r²SCAN, from the optical spectrum gives Ta2Nb2AuC3 (P63/mmc) a conduction-electron plasma energy of 3.80 eV.

r²SCAN, from the optical spectrum predicts that hexagonal Pu-Ga-Al compound Pu2Ga3Al (P63/mmc, no. 194) has a conduction-electron plasma energy of 2.27 eV.

r²SCAN, from the optical spectrum predicts that HfSiS (P4/nmm) has a conduction-electron plasma energy of 2.83 eV.

r²SCAN, from the optical spectrum gives orthorhombic Fe-Pd compound FePd5 (Cmmm, no. 65) a conduction-electron plasma energy of 5.45 eV.

r²SCAN, from the optical spectrum predicts that orthorhombic cobalt aluminum boride (Co3Al2B2) (Cmmm, no. 65) has a conduction-electron plasma energy of 4.05 eV.

r²SCAN, from the optical spectrum predicts that cubic copper cobalt sulfide (Fd-3m, no. 227) (wavelength: 248, thickness: 10) has a conduction-electron plasma energy of 2.53 eV.

r²SCAN, from the optical spectrum gives L10-ordered IrMn a conduction-electron plasma energy of 5.15 eV.

r²SCAN, from the optical spectrum predicts that La2SbO (P4/nmm) has a conduction-electron plasma energy of 3.24 eV.

r²SCAN, from the optical spectrum gives monoclinic hafnium titanium carbide (HfTi5C3) (C2/m, no. 12) a conduction-electron plasma energy of 3.37 eV.

r²SCAN, from the optical spectrum predicts that tetragonal hafnium copper germanide (HfCuGe2) (P4/nmm, no. 129) has a conduction-electron plasma energy of 4.87 eV.

r²SCAN, from the optical spectrum predicts that tetragonal Mn-Ir compound MnIr8 (I4/mmm, no. 139) has a conduction-electron plasma energy of 5.74 eV.

r²SCAN+rVV10, from the optical spectrum predicts that NiVTe2 (P-3m1) (wavelength: 1550, thickness: 10) has a conduction-electron plasma energy of 1.30 eV.

r²SCAN, from the optical spectrum gives orthorhombic manganese iron phosphide (MnFeP2) (Pmc21, no. 26) a conduction-electron plasma energy of 1.99 eV.

r²SCAN, from the optical spectrum gives orthorhombic Ac-Cu-Al compound AcCu2Al5 (Immm, no. 71) a conduction-electron plasma energy of 4.32 eV.

r²SCAN, from the optical spectrum predicts that monoclinic barium gallium oxide (Ba4GaO) (P21/m, no. 11) has a conduction-electron plasma energy of 1.46 eV.

r²SCAN, from the optical spectrum gives cubic titanium gallium carbide (Ti3GaC4) (Pm-3m, no. 221) a conduction-electron plasma energy of 4.95 eV.

r²SCAN, from the optical spectrum predicts that tetragonal yttrium germanide (Y3Ge2) (P4/mbm, no. 127) has a conduction-electron plasma energy of 2.74 eV.

r²SCAN, from the optical spectrum gives orthorhombic Ti4SiN2 (Cmcm, no. 63) a conduction-electron plasma energy of 3.03 eV.

r²SCAN, from the optical spectrum gives PtSi2 (Pnnm) a conduction-electron plasma energy of 4.05 eV.

PBEsol, from the optical spectrum gives tetragonal zirconium tin oxide (Zr6Sn2O) (P4/mnc, no. 128) (wavelength: 555, thickness: 200) a conduction-electron plasma energy of 2.26 eV.

r²SCAN, from the optical spectrum gives TlTi2C MAX phase a conduction-electron plasma energy of 3.58 eV.

r²SCAN, from the optical spectrum predicts that Sc2BiSe (I41/amd) has a conduction-electron plasma energy of 3.59 eV.

r²SCAN+rVV10, from the optical spectrum predicts that NiAs-type titanium monosulfide has a conduction-electron plasma energy of 3.38 eV.

r²SCAN, from the optical spectrum predicts that Cu3Cr4Se8 (Imm2) has a conduction-electron plasma energy of 1.77 eV.